Relaxed structures from a DFT study of Re at the Σ3 (112)[1-10] symmetric tilt grain boundary in fcc Cu

They can include metastable forms and reference structures, such as a clean host or a free molecule. Learned potentials proposed many of the starting structures, and made any amorphous part.

A periodic cell (Cu231Re), relaxed in r2SCAN with the first 20 atoms held:
232
Lattice="5.0567 6.1932 0 -5.0567 6.1932 0 0 0 42.5377" pbc="T T T"
Cu 0 0.061 0.922
Cu -1.264 4.151 0.874
Cu 1.264 4.15 0.874
Cu -2.528 6.254 0.922
Cu 0 6.254 0.922
Cu 2.528 6.254 0.922
Cu -1.264 10.344 0.874
Cu 1.264 10.344 0.874
Cu -2.529 3.63 40.982
Cu 0 3.63 40.982
Cu 2.529 3.63 40.982
Cu 0 9.823 40.982
Cu -3.793 5.758 41.424
Cu -1.264 5.758 41.424
Cu 1.264 5.758 41.424
Cu 3.793 5.758 41.424
Cu -1.264 1.926 42.401
Cu 1.264 1.926 42.401
Cu -1.264 8.119 42.401
Cu 1.264 8.119 42.401
Cu 0.001 2.336 2.022
Cu -2.527 8.529 2.023
Cu 0.002 8.529 2.022
Cu 2.53 8.529 2.023
Cu -3.791 6.6 2.963
Cu -1.262 6.6 2.963
Cu 1.265 6.6 2.962
Cu 3.795 6.6 2.962
Cu -2.525 4.516 3.217
Cu 0.003 4.516 3.22
Cu 2.532 4.516 3.219
Cu 0.003 10.709 3.22
Cu -1.261 2.57 4.205
Cu 1.267 2.57 4.204
Cu -1.261 8.763 4.204
Cu 1.267 8.763 4.205
Cu 0.002 0.535 5.033
Cu -2.526 6.729 5.034
Cu 0.002 6.729 5.034
Cu 2.53 6.729 5.031
Cu -3.791 4.665 5.537
Cu -1.263 4.665 5.537
Cu 1.266 4.665 5.539
Cu 3.794 4.665 5.539
Cu 0.002 2.641 6.39
Cu -2.527 8.834 6.389
Cu 0.001 8.834 6.391
Cu 2.53 8.834 6.39
Cu -3.792 6.769 7.156
Cu -1.264 6.769 7.156
Cu 1.265 6.769 7.154
Cu 3.792 6.769 7.154
Cu -2.53 4.711 7.788
Cu -0.002 4.711 7.788
Cu 2.527 4.711 7.789
Cu -0.001 10.904 7.788
Cu -1.266 2.664 8.575
Cu 1.263 2.664 8.575
Cu -1.266 8.858 8.575
Cu 1.263 8.857 8.575
Cu -0.004 0.601 9.313
Cu -2.531 6.795 9.316
Cu -0.001 6.794 9.312
Cu 2.526 6.795 9.316
Cu -3.796 4.737 10.002
Cu -1.268 4.738 10.001
Cu 1.26 4.738 10
Cu 3.789 4.738 10.001
Cu -0.004 2.683 10.761
Cu -2.532 8.877 10.764
Cu -0.003 8.876 10.761
Cu 2.525 8.878 10.763
Cu -3.8 6.818 11.49
Cu -1.266 6.819 11.49
Cu 1.259 6.819 11.492
Cu 3.788 6.819 11.493
Cu -2.534 4.76 12.198
Cu -0.005 4.758 12.195
Cu 2.523 4.76 12.194
Cu -0.006 10.952 12.195
Cu -1.269 2.704 12.955
Cu 1.258 2.704 12.956
Cu -1.27 8.897 12.956
Cu 1.257 8.897 12.955
Cu -0.008 0.645 13.676
Cu -2.535 6.84 13.665
Cu -0.006 6.838 13.676
Cu 2.522 6.84 13.674
Cu -3.802 4.779 14.382
Cu -1.27 4.779 14.382
Cu 1.258 4.779 14.38
Cu 3.784 4.779 14.38
Cu -0.008 2.72 15.16
Cu -2.536 8.918 15.16
Cu -0.008 8.914 15.16
Cu 2.52 8.916 15.158
Cu -3.796 6.864 15.847
Cu -1.278 6.864 15.847
Cu 1.258 6.864 15.855
Cu 3.782 6.864 15.856
Cu -2.538 4.795 16.552
Cu -0.009 4.797 16.552
Cu 2.519 4.801 16.557
Cu -0.01 10.99 16.552
Cu -1.274 2.745 17.388
Cu 1.254 2.748 17.387
Cu -1.275 8.942 17.387
Cu 1.253 8.938 17.387
Cu -0.002 0.694 18.007
Cu -2.539 6.892 18.016
Cu -0.02 6.888 18.006
Cu 2.518 6.896 18.027
Cu -3.799 4.819 18.713
Cu -1.279 4.819 18.713
Cu 1.25 4.816 18.71
Cu 3.784 4.816 18.71
Cu -0.014 2.797 19.681
Cu -2.541 8.997 19.68
Cu -0.011 8.992 19.68
Cu 2.516 8.994 19.691
Cu 1.225 6.848 20.133
Cu 3.808 6.847 20.133
Cu -3.791 6.867 20.15
Cu -1.288 6.867 20.15
Cu 1.236 4.508 21.104
Cu -1.279 4.558 21.103
Cu -1.265 10.7 21.105
Cu 1.249 10.75 21.104
Cu -1.252 2.336 22.036
Cu 1.223 8.529 22.037
Cu 1.26 2.291 22.064
Cu -1.289 8.484 22.065
Cu 0.003 0.195 22.249
Cu -0.029 6.388 22.249
Cu -2.541 6.379 22.254
Re 2.516 6.384 22.251
Cu -2.543 4.09 23.264
Cu -0.006 4.096 23.279
Cu 2.514 4.051 23.302
Cu -0.023 10.289 23.279
Cu -3.809 5.96 24.304
Cu -1.276 5.96 24.303
Cu -0.011 1.873 24.381
Cu 1.243 5.967 24.358
Cu 3.785 5.966 24.36
Cu -2.544 8.044 24.419
Cu -0.02 8.066 24.383
Cu 2.513 8.079 24.356
Cu 1.243 3.742 25.475
Cu -1.28 3.751 25.462
Cu -1.273 9.934 25.476
Cu 1.249 9.944 25.462
Cu -2.543 5.741 26.352
Cu -0.029 5.738 26.38
Cu 2.513 5.725 26.386
Cu 0 11.931 26.381
Cu -1.282 1.622 26.742
Cu 1.252 7.815 26.742
Cu 1.248 1.624 26.756
Cu -1.279 7.816 26.757
Cu -2.543 3.625 27.655
Cu -0.017 3.623 27.662
Cu 2.514 3.622 27.672
Cu -0.012 9.816 27.662
Cu -3.796 5.697 28.465
Cu -1.288 5.696 28.465
Cu 1.246 5.697 28.463
Cu 3.784 5.697 28.464
Cu -0.011 1.57 29.043
Cu -2.541 7.763 29.046
Cu -0.014 7.763 29.043
Cu 2.516 7.759 29.037
Cu -1.278 3.619 29.851
Cu 1.251 3.62 29.858
Cu -1.275 9.813 29.858
Cu 1.253 9.812 29.851
Cu -2.539 5.695 30.618
Cu -0.013 5.697 30.604
Cu 2.517 5.694 30.605
Cu -0.009 11.89 30.605
Cu -1.274 1.567 31.272
Cu 1.255 1.568 31.277
Cu -1.274 7.761 31.277
Cu 1.255 7.76 31.272
Cu -2.538 3.629 32.043
Cu -0.011 3.63 32.045
Cu 2.519 3.628 32.048
Cu -0.008 9.823 32.045
Cu -3.803 5.699 32.782
Cu -1.27 5.699 32.782
Cu 1.256 5.699 32.776
Cu 3.785 5.699 32.777
Cu -0.007 1.573 33.478
Cu -2.535 7.765 33.481
Cu -0.007 7.766 33.478
Cu 2.521 7.766 33.477
Cu -1.272 3.638 34.241
Cu 1.257 3.638 34.241
Cu -1.27 9.831 34.24
Cu 1.259 9.831 34.24
Cu -2.534 5.705 34.96
Cu -0.004 5.705 34.961
Cu 2.523 5.705 34.958
Cu -0.007 11.898 34.962
Cu -1.268 1.581 35.669
Cu 1.26 1.581 35.67
Cu -1.268 7.774 35.671
Cu 1.259 7.774 35.669
Cu -2.533 3.647 36.448
Cu -0.004 3.647 36.447
Cu 2.524 3.647 36.446
Cu -0.003 9.841 36.447
Cu -3.795 5.709 37.139
Cu -1.267 5.709 37.139
Cu 1.262 5.709 37.14
Cu 3.789 5.709 37.141
Cu -0.002 1.59 37.849
Cu -2.53 7.783 37.849
Cu -0.002 7.784 37.849
Cu 2.527 7.783 37.847
Cu -1.266 3.655 38.675
Cu 1.263 3.655 38.675
Cu -1.266 9.849 38.674
Cu 1.263 9.849 38.675
Cu -2.529 5.709 39.304
Cu -0.001 5.71 39.304
Cu 2.528 5.709 39.306
Cu 0 11.903 39.304
Cu -1.264 1.6 40.011
Cu 1.264 1.601 40.012
Cu -1.263 7.794 40.012
Cu 1.265 7.794 40.011

A slab (Cu231Re), relaxed in r2SCAN with the first 20 atoms held:
232
Lattice="5.0567 6.1932 0 -5.0567 6.1932 0 0 0 54.39" pbc="T T F"
Cu -2.526 3.67 26.237
Cu 0.003 3.67 26.237
Cu 2.531 3.67 26.237
Cu 0.003 9.863 26.237
Cu -3.79 5.796 26.675
Cu -1.262 5.796 26.675
Cu 1.267 5.796 26.675
Cu 3.795 5.796 26.675
Cu -1.262 1.969 27.656
Cu 1.267 1.969 27.656
Cu -1.262 8.162 27.656
Cu 1.267 8.162 27.656
Cu 0.003 0.103 28.703
Cu -1.262 4.193 28.675
Cu 1.267 4.193 28.675
Cu -2.526 6.297 28.703
Cu 0.003 6.297 28.703
Cu 2.531 6.297 28.703
Cu -1.262 10.386 28.675
Cu 1.267 10.386 28.675
Cu -1.276 3.773 6.472
Cu 1.252 3.773 6.472
Cu -1.276 9.966 6.472
Cu 1.252 9.966 6.472
Cu -2.541 5.8 7.1
Cu -0.012 5.8 7.1
Cu 2.516 5.8 7.1
Cu -0.012 11.993 7.1
Cu -1.277 1.65 7.755
Cu 1.251 1.65 7.755
Cu -1.277 7.844 7.755
Cu 1.251 7.843 7.755
Cu -2.541 3.702 8.555
Cu -0.013 3.702 8.555
Cu 2.516 3.702 8.555
Cu -0.013 9.895 8.555
Cu -3.805 5.802 9.267
Cu -1.277 5.802 9.267
Cu 1.252 5.802 9.267
Cu 3.78 5.802 9.267
Cu -0.012 1.666 9.986
Cu -2.54 7.859 9.986
Cu -0.012 7.859 9.986
Cu 2.517 7.859 9.986
Cu -1.275 3.735 10.725
Cu 1.254 3.735 10.725
Cu -1.275 9.928 10.725
Cu 1.254 9.928 10.725
Cu -2.538 5.799 11.454
Cu -0.009 5.799 11.454
Cu 2.519 5.799 11.454
Cu -0.009 11.992 11.454
Cu -1.273 1.669 12.179
Cu 1.255 1.669 12.179
Cu -1.273 7.862 12.179
Cu 1.255 7.862 12.179
Cu -2.537 3.732 12.913
Cu -0.009 3.732 12.913
Cu 2.519 3.732 12.913
Cu -0.009 9.925 12.913
Cu -3.801 5.797 13.645
Cu -1.272 5.797 13.645
Cu 1.256 5.797 13.645
Cu 3.784 5.797 13.645
Cu -0.007 1.666 14.372
Cu -2.535 7.86 14.372
Cu -0.007 7.86 14.372
Cu 2.521 7.86 14.372
Cu -1.27 3.729 15.103
Cu 1.258 3.729 15.102
Cu -1.27 9.922 15.102
Cu 1.258 9.922 15.102
Cu -2.534 5.792 15.834
Cu -0.005 5.792 15.834
Cu 2.523 5.792 15.834
Cu -0.005 11.985 15.834
Cu -1.269 1.663 16.56
Cu 1.259 1.663 16.56
Cu -1.269 7.856 16.56
Cu 1.259 7.856 16.56
Cu -2.533 3.726 17.297
Cu -0.005 3.726 17.296
Cu 2.524 3.726 17.296
Cu -0.005 9.919 17.296
Cu -3.796 5.787 18.023
Cu -1.268 5.787 18.023
Cu 1.261 5.787 18.023
Cu 3.789 5.787 18.023
Cu -0.002 1.659 18.746
Cu -2.531 7.852 18.746
Cu -0.002 7.852 18.746
Cu 2.526 7.852 18.746
Cu -1.266 3.722 19.495
Cu 1.262 3.722 19.495
Cu -1.266 9.915 19.495
Cu 1.262 9.915 19.495
Cu -2.53 5.783 20.211
Cu -0.001 5.783 20.211
Cu 2.527 5.783 20.21
Cu -0.001 11.976 20.211
Cu -1.265 1.655 20.929
Cu 1.264 1.656 20.929
Cu -1.265 7.849 20.929
Cu 1.263 7.849 20.929
Cu -2.528 3.717 21.702
Cu 0 3.717 21.702
Cu 2.528 3.717 21.702
Cu 0 9.91 21.702
Cu -3.792 5.774 22.392
Cu -1.263 5.774 22.392
Cu 1.265 5.774 22.392
Cu 3.793 5.774 22.392
Cu 0.002 1.652 23.104
Cu -2.527 7.845 23.105
Cu 0.002 7.845 23.105
Cu 2.53 7.845 23.104
Cu -1.262 3.711 23.931
Cu 1.266 3.711 23.931
Cu -1.262 9.904 23.931
Cu 1.266 9.904 23.931
Cu -2.526 5.763 24.556
Cu 0.003 5.763 24.555
Cu 2.531 5.763 24.555
Cu 0.002 11.956 24.555
Cu -1.26 1.648 25.266
Cu 1.268 1.648 25.266
Cu -1.26 7.841 25.266
Cu 1.268 7.842 25.266
Cu 0.004 2.362 29.82
Cu -2.525 8.556 29.82
Cu 0.004 8.556 29.82
Cu 2.532 8.556 29.818
Cu -3.788 6.602 30.742
Cu -1.26 6.603 30.741
Cu 1.269 6.603 30.742
Cu 3.796 6.602 30.742
Cu -2.523 4.519 31.047
Cu 0.006 4.519 31.044
Cu 2.534 4.518 31.046
Cu 0.005 10.712 31.044
Cu -1.26 2.547 32.007
Cu 1.268 2.547 32.008
Cu -1.259 8.741 32.008
Cu 1.27 8.74 32.007
Cu 0.004 0.491 32.819
Cu -2.525 6.684 32.821
Cu 0.003 6.684 32.819
Cu 2.532 6.684 32.821
Cu -1.26 4.62 33.36
Cu 1.268 4.62 33.362
Cu -1.262 10.814 33.362
Cu 1.266 10.814 33.359
Cu 0.001 2.583 34.195
Cu -2.526 8.775 34.196
Cu 0.004 8.776 34.195
Cu 2.531 8.774 34.197
Cu -3.791 6.704 34.952
Cu -1.263 6.704 34.952
Cu 1.264 6.703 34.951
Cu 3.797 6.703 34.951
Cu -2.528 4.642 35.601
Cu 0 4.643 35.607
Cu 2.528 4.643 35.608
Cu 0 10.835 35.607
Cu -1.265 2.587 36.385
Cu 1.263 2.587 36.38
Cu -1.264 8.781 36.381
Cu 1.264 8.78 36.385
Cu -0.001 0.519 37.121
Cu -2.53 6.711 37.119
Cu -0.003 6.713 37.121
Cu 2.527 6.711 37.112
Cu -3.795 4.652 37.818
Cu -1.267 4.651 37.817
Cu 1.261 4.651 37.821
Cu 3.789 4.651 37.821
Cu 0 2.591 38.571
Cu -2.531 8.782 38.566
Cu -0.004 8.784 38.571
Cu 2.526 8.785 38.569
Cu -3.796 6.72 39.303
Cu -1.268 6.72 39.303
Cu 1.265 6.719 39.294
Cu 3.785 6.719 39.295
Cu -2.533 4.657 40.016
Cu -0.004 4.658 40.019
Cu 2.523 4.652 40.022
Cu -0.006 10.851 40.02
Cu -1.27 2.595 40.753
Cu 1.26 2.596 40.762
Cu -1.271 8.789 40.762
Cu 1.259 8.789 40.753
Cu -0.013 0.532 41.482
Cu -2.535 6.723 41.487
Cu 0 6.725 41.483
Cu 2.522 6.716 41.482
Cu -3.801 4.659 42.212
Cu -1.272 4.659 42.212
Cu 1.253 4.662 42.224
Cu 3.788 4.662 42.223
Cu -0.013 2.6 42.948
Cu -0.002 8.793 42.948
Cu 2.521 8.784 42.939
Cu -2.536 8.799 42.95
Cu -3.806 6.727 43.668
Cu -1.266 6.728 43.668
Cu 1.26 6.723 43.676
Cu 3.781 6.723 43.676
Cu -2.538 4.643 44.403
Cu -0.012 4.657 44.418
Cu 2.519 4.654 44.421
Cu -0.006 10.851 44.419
Cu -1.276 2.593 45.138
Cu 1.242 2.612 45.14
Cu -1.259 8.806 45.14
Cu 1.259 8.786 45.137
Cu 2.521 6.685 45.843
Cu -0.031 0.489 45.863
Re -2.536 6.697 45.921
Cu 0.016 6.682 45.862
Cu -1.263 4.611 46.669
Cu 1.261 4.631 46.659
Cu 3.781 4.63 46.658
Cu 1.248 10.804 46.67
Cu -0.013 2.566 47.312
Cu -0.001 8.759 47.31
Cu 2.522 8.774 47.315
Cu -2.536 8.799 47.355
Cu 1.283 6.739 47.944
Cu 3.76 6.737 47.945
Cu -3.815 6.737 48.032
Cu -1.254 6.737 48.031

A slab (Cu231Re), relaxed in r2SCAN with the first 20 atoms held:
232
Lattice="5.0567 6.1932 0 -5.0567 6.1932 0 0 0 54.39" pbc="T T F"
Cu -2.526 3.67 26.237
Cu 0.003 3.67 26.237
Cu 2.531 3.67 26.237
Cu 0.003 9.863 26.237
Cu -3.79 5.796 26.675
Cu -1.262 5.796 26.675
Cu 1.267 5.796 26.675
Cu 3.795 5.796 26.675
Cu -1.262 1.969 27.656
Cu 1.267 1.969 27.656
Cu -1.262 8.162 27.656
Cu 1.267 8.162 27.656
Cu 0.003 0.103 28.703
Cu -1.262 4.193 28.675
Cu 1.267 4.193 28.675
Cu -2.526 6.297 28.703
Cu 0.003 6.297 28.703
Cu 2.531 6.297 28.703
Cu -1.262 10.386 28.675
Cu 1.267 10.386 28.675
Cu -1.277 3.776 6.472
Cu 1.251 3.776 6.472
Cu -1.277 9.969 6.472
Cu 1.251 9.969 6.472
Cu -2.542 5.803 7.1
Cu -0.013 5.803 7.1
Cu 2.515 5.803 7.1
Cu -0.013 11.996 7.1
Cu -1.278 1.653 7.756
Cu 1.25 1.653 7.756
Cu -1.278 7.846 7.756
Cu 1.25 7.846 7.756
Cu -2.542 3.705 8.555
Cu -0.014 3.705 8.555
Cu 2.515 3.705 8.555
Cu -0.014 9.898 8.555
Cu -3.806 5.805 9.268
Cu -1.278 5.805 9.268
Cu 1.25 5.805 9.268
Cu 3.779 5.805 9.268
Cu -0.013 1.669 9.986
Cu -2.541 7.862 9.986
Cu -0.013 7.862 9.986
Cu 2.516 7.862 9.986
Cu -1.276 3.738 10.725
Cu 1.253 3.738 10.725
Cu -1.276 9.931 10.725
Cu 1.252 9.931 10.725
Cu -2.539 5.802 11.455
Cu -0.011 5.802 11.455
Cu 2.518 5.802 11.455
Cu -0.01 11.995 11.455
Cu -1.274 1.671 12.18
Cu 1.254 1.671 12.18
Cu -1.274 7.865 12.18
Cu 1.254 7.865 12.18
Cu -2.538 3.735 12.914
Cu -0.01 3.735 12.914
Cu 2.518 3.735 12.914
Cu -0.01 9.928 12.914
Cu -3.802 5.799 13.646
Cu -1.273 5.799 13.646
Cu 1.255 5.8 13.646
Cu 3.783 5.799 13.646
Cu -0.008 1.669 14.372
Cu -2.536 7.862 14.372
Cu -0.008 7.862 14.372
Cu 2.52 7.862 14.372
Cu -1.271 3.732 15.103
Cu 1.257 3.732 15.103
Cu -1.271 9.925 15.103
Cu 1.257 9.925 15.103
Cu -2.535 5.794 15.834
Cu -0.006 5.794 15.834
Cu 2.522 5.794 15.834
Cu -0.006 11.988 15.834
Cu -1.27 1.665 16.561
Cu 1.258 1.665 16.561
Cu -1.27 7.858 16.561
Cu 1.258 7.858 16.561
Cu -2.534 3.728 17.297
Cu -0.005 3.728 17.297
Cu 2.523 3.728 17.297
Cu -0.005 9.921 17.297
Cu -3.797 5.789 18.023
Cu -1.268 5.789 18.023
Cu 1.26 5.789 18.023
Cu 3.789 5.789 18.024
Cu -0.003 1.661 18.746
Cu -2.531 7.854 18.746
Cu -0.003 7.854 18.746
Cu 2.526 7.854 18.746
Cu -1.267 3.724 19.495
Cu 1.262 3.724 19.495
Cu -1.266 9.917 19.495
Cu 1.262 9.917 19.495
Cu -2.53 5.784 20.211
Cu -0.002 5.785 20.211
Cu 2.527 5.784 20.211
Cu -0.002 11.978 20.211
Cu -1.265 1.657 20.929
Cu 1.263 1.657 20.929
Cu -1.265 7.85 20.929
Cu 1.263 7.85 20.929
Cu -2.529 3.718 21.702
Cu -0.001 3.718 21.702
Cu 2.528 3.718 21.703
Cu -0.001 9.911 21.702
Cu -3.792 5.775 22.392
Cu -1.264 5.775 22.391
Cu 1.264 5.775 22.392
Cu 3.793 5.775 22.392
Cu 0.001 1.653 23.105
Cu -2.527 7.846 23.104
Cu 0.002 7.846 23.104
Cu 2.53 7.846 23.105
Cu -1.262 3.712 23.931
Cu 1.266 3.712 23.931
Cu -1.262 9.905 23.931
Cu 1.266 9.905 23.931
Cu -2.526 5.763 24.555
Cu 0.002 5.763 24.555
Cu 2.531 5.763 24.555
Cu 0.003 11.957 24.556
Cu -1.26 1.648 25.266
Cu 1.268 1.649 25.266
Cu -1.26 7.842 25.265
Cu 1.268 7.842 25.266
Cu 0.004 2.363 29.819
Cu -2.524 8.556 29.82
Cu 0.003 8.556 29.819
Cu 2.533 8.556 29.82
Cu -3.789 6.604 30.742
Cu -1.26 6.604 30.743
Cu 1.269 6.604 30.742
Cu 3.797 6.604 30.742
Cu -2.523 4.52 31.043
Cu 0.005 4.52 31.043
Cu 2.534 4.52 31.044
Cu 0.005 10.713 31.044
Cu -1.259 2.55 32.008
Cu 1.269 2.55 32.005
Cu -1.259 8.743 32.008
Cu 1.269 8.743 32.006
Cu 0.003 0.493 32.82
Cu -2.526 6.686 32.82
Cu 0.005 6.686 32.82
Cu 2.533 6.686 32.82
Cu -1.261 4.622 33.362
Cu 1.267 4.623 33.359
Cu -1.261 10.816 33.362
Cu 1.267 10.816 33.359
Cu 0.005 2.584 34.194
Cu -2.526 8.777 34.195
Cu 0.003 8.777 34.195
Cu 2.529 8.777 34.194
Cu -1.263 6.705 34.949
Cu -3.792 6.706 34.953
Cu 1.266 6.706 34.953
Cu 3.794 6.707 34.953
Cu -2.529 4.645 35.606
Cu 0 4.645 35.606
Cu 2.527 4.645 35.605
Cu 0.001 10.839 35.605
Cu -1.264 2.589 36.376
Cu 1.264 2.59 36.383
Cu -1.265 8.782 36.38
Cu 1.263 8.784 36.383
Cu -0.002 0.521 37.121
Cu -2.53 6.715 37.117
Cu -0.002 6.715 37.117
Cu 2.527 6.715 37.121
Cu -3.796 4.655 37.821
Cu -1.267 4.655 37.816
Cu 1.262 4.654 37.821
Cu 3.79 4.653 37.816
Cu -0.006 2.593 38.563
Cu -2.53 8.787 38.568
Cu -0.003 8.787 38.568
Cu 2.529 8.787 38.563
Cu -3.797 6.723 39.301
Cu -1.268 6.722 39.299
Cu 1.261 6.723 39.301
Cu 3.789 6.717 39.303
Cu -2.532 4.66 40.016
Cu -0.006 4.66 40.016
Cu 2.524 4.659 40.023
Cu -0.005 10.852 40.023
Cu -1.27 2.59 40.749
Cu 1.255 2.599 40.75
Cu -1.27 8.792 40.755
Cu 1.262 8.792 40.751
Cu -0.005 0.533 41.493
Cu -2.535 6.725 41.484
Cu -0.006 6.725 41.484
Cu 2.52 6.726 41.493
Cu -3.795 4.666 42.215
Cu -1.271 4.654 42.207
Cu 1.252 4.665 42.215
Cu 3.786 4.672 42.216
Cu -0.012 2.597 42.941
Cu -2.539 8.796 42.94
Cu -0.003 8.796 42.939
Cu 2.526 8.79 42.941
Cu -3.799 6.729 43.68
Cu -1.272 6.705 43.668
Cu 1.255 6.729 43.678
Cu 3.784 6.728 43.687
Cu -2.531 4.642 44.41
Cu -0.013 4.643 44.411
Cu 2.507 4.674 44.415
Cu 0.006 10.867 44.415
Cu -1.271 2.583 45.138
Cu 1.231 2.583 45.144
Cu 1.283 8.776 45.143
Re -1.271 8.791 45.188
Cu -0.011 0.491 45.87
Cu -2.553 6.65 45.865
Cu 0.012 6.651 45.866
Cu 2.526 6.684 45.87
Cu -1.27 4.606 46.656
Cu 1.252 4.611 46.653
Cu 3.787 4.654 46.688
Cu 1.264 10.804 46.652
Cu -0.013 2.575 47.328
Cu 2.529 8.768 47.328
Cu -2.554 8.764 47.367
Cu 0.014 8.764 47.366
Cu -1.27 6.711 47.936
Cu -3.818 6.723 47.954
Cu 1.278 6.723 47.954
Cu 3.786 6.768 47.98
